{"formula": "YInOTe2", "sg": "P4/nmm, No. 129", "xc": "PBEsol", "volume [Å³ per atom]": 25}
{"formula": "Ti3GaC", "sg": "Pm-3m, No. 221", "xc": "r²SCAN", "formation energy [eV per atom]": -0.7}
{"formula": "MnSnS4", "sg": "P2/m, No. 10", "case": "FM ordering", "xc": "r2SCAN+rVV10", "volume [Å³ per atom]": 21}
{"formula": "U4ReOsAl6", "sg": "P-3m1, No. 164", "xc": "PBEsol", "volume [Å³ per atom]": 18}